We ran r2SCAN on VO2F (Cc) (at 300 K) and found that its lattice thermal conductivity (k_L) is 4.7 W/(m·K), its isotopically pure lattice thermal conductivity is 4.7 W/(m·K), its lattice contribution to the thermal conductivity with 100 nm grains is 4.2 W/(m·K), its lattice thermal diffusivity α_L is 1.9 mm²/s, its C_V is 2.52 MJ/(m³ K) and its heat-capacity-weighted phonon–phonon linewidth in per cent of frequency is 3.1. When trigonal YMgCuP₂ (P3m1, No. 156) is calculated with r2SCAN, the root-mean-square displacement of Y along one axis at 298 K is 0.078 Å, the root-mean-square displacement of Mg along one axis at 298 K is 0.093 Å, the root-mean-square displacement of Cu along one axis at 298 K is 0.126 Å and the root-mean-square displacement of P along one axis at 298 K is 0.081 Å. We ran r2SCAN on rhombohedral Sr₂Re₆S₁₁ (R3̄c, No. 167) (at 300 K) and found that its lattice thermal conductivity (k_L) is 2.0 W/(m·K), its isotopically pure lattice thermal conductivity is 2.0 W/(m·K), its lattice contribution to the thermal conductivity with 100 nm grains is 1.3 W/(m·K), its lattice thermal diffusivity α_L is 1.1 mm²/s, its C_V is 1.83 MJ/(m³ K) and its heat-capacity-weighted phonon–phonon linewidth in per cent of frequency is 1.0. We ran r2SCAN on triclinic ordered Hf₀.₇₅Zr₀.₂₅O₂ (P1̄, No. 2) and found that its vibrational Helmholtz free energy at 50 K is 69 meV/atom, its vibrational Helmholtz free energy at 100 K is 67 meV/atom, its vibrational Helmholtz free energy at 200 K is 59 meV/atom, its vibrational Helmholtz free energy at 298 K is 44 meV/atom, its vibrational Helmholtz free energy at 600 K is -38 meV/atom and its vibrational Helmholtz free energy at 1000 K is -203 meV/atom. We ran r2SCAN+U on cubic cobalt(II,III) oxide and found that its root-mean-square displacement of Co along one axis at 0 K is 0.034 Å and its root-mean-square displacement of O along one axis at 0 K is 0.048 Å. When orthorhombic YBi₃V₄O₁₆ (C222, No. 21) is calculated with r2SCAN, the maximum TSM electromechanical coupling k² is 0.2 %, the maximum e_31,f is 0.21 C m⁻² and the maximum energy harvesting figure of merit is 0.15 GPa. We ran r2SCAN+rVV10 on monoclinic AuGaSe₂ (Cc, No. 9) and found that its root-mean-square displacement of Au along one axis at 298 K is 0.142 Å, its root-mean-square displacement of Ga along one axis at 298 K is 0.115 Å and its root-mean-square displacement of Se along one axis at 298 K is 0.113 Å. When electron transport in tetragonal BaZnAsF (P4/nmm, No. 129) is calculated with HSE06+SOC, the S at carrier concentration 1e+18 cm⁻³ and T = 900 K is -479 μV/K, the S at carrier concentration 1e+19 cm⁻³ and T = 900 K is -308 μV/K and the S at carrier concentration 1e+20 cm⁻³ and T = 900 K is -122 μV/K. When electron transport in orthorhombic ordered BiTe₀.₅S₂.₅ (Cmcm, No. 63) is calculated with HSE06+SOC, the S at carrier concentration 1e+18 cm⁻³ and T = 600 K is -489 μV/K, the S at carrier concentration 1e+19 cm⁻³ and T = 600 K is -330 μV/K, the S at carrier concentration 1e+20 cm⁻³ and T = 600 K is -139 μV/K and the S at carrier concentration 1e+21 cm⁻³ and T = 600 K is -17 μV/K. We ran r2SCAN+SOC on electrons in ScSiTe3 (P-31m) (remark: The undoped crystal's own electrons and holes change the coefficient by 10 μV/K or more up to 10¹⁸ per cm³ at 600 K and up to 10¹⁹ at 900 K, and the second set's often at heavier doping and lower temperature too. Those values, of which some even have their sign reversed, hang on the gap, and on giving electrons and holes the same relaxation time. r2SCAN usually makes a gap too narrow. HSE06 gives these bands a gap of 0.97 eV) and found that its S at carrier concentration 1e+18 cm⁻³ and T = 300 K is -550 μV/K, its S at carrier concentration 1e+19 cm⁻³ and T = 300 K is -355 μV/K, its S at carrier concentration 1e+20 cm⁻³ and T = 300 K is -177 μV/K and its S at carrier concentration 1e+21 cm⁻³ and T = 300 K is -50 μV/K. When orthorhombic TiCu₂ (Cmcm, No. 63) (at 600 K) is calculated with r2SCAN, the frequency at 50% cumulative lattice thermal conductivity is 96 cm-1 and the frequency at 90% cumulative lattice thermal conductivity is 180 cm-1. We ran r2SCAN on cubic ordered ZnSe₀.₈₇₅S₀.₁₂₅ (F4̄3m, No. 216) (at 600 K) and found that its lattice thermal conductivity (k_L) is 6.5 W/(m·K), its isotopically pure lattice thermal conductivity is 6.6 W/(m·K), its lattice contribution to the thermal conductivity with 100 nm grains is 3.8 W/(m·K), its lattice thermal diffusivity α_L is 3.6 mm²/s, its C_V is 1.83 MJ/(m³ K) and its heat-capacity-weighted phonon–phonon linewidth in per cent of frequency is 3.2. We ran HSE06+SOC on positive charge carriers (holes) in orthorhombic MgOs₃B₄ (Cmcm, No. 63) and found that its S at carrier concentration 1e+18 cm⁻³ and T = 600 K is -3 μV/K, its S at carrier concentration 1e+19 cm⁻³ and T = 600 K is -3 μV/K, its S at carrier concentration 1e+20 cm⁻³ and T = 600 K is -3 μV/K and its S at carrier concentration 1e+21 cm⁻³ and T = 600 K is -9 μV/K. When ScPd (Pm-3m) is calculated with r2SCAN, the root-mean-square displacement of Sc along one axis at 0 K is 0.048 Å and the root-mean-square displacement of Pd along one axis at 0 K is 0.047 Å. When triclinic CsPO₂S (P1̄, No. 2) is calculated with r2SCAN+rVV10, the root-mean-square displacement of Cs along one axis at 298 K is 0.174 Å, the root-mean-square displacement of P along one axis at 298 K is 0.137 Å, the root-mean-square displacement of O along one axis at 298 K is 0.163 Å and the root-mean-square displacement of S along one axis at 298 K is 0.171 Å. We ran r2SCAN+rVV10 on triclinic KVH₂Cl₈ (P1̄, No. 2) and found that its average phonon frequency of the K atoms is 83 cm-1, its average phonon frequency of the V atoms is 234 cm-1, its average phonon frequency of the H atoms is 1112 cm-1 and its average phonon frequency of the Cl atoms is 157 cm-1.